1. Sn2Cd2STe2Se in Pm, fixed Sn2Ge2STe2Se cell: r²SCAN+rVV10 mean nearest-neighbor separation 2.722 Å, average distance from the Cd site to its 3 nearest neighbors 2.789 Å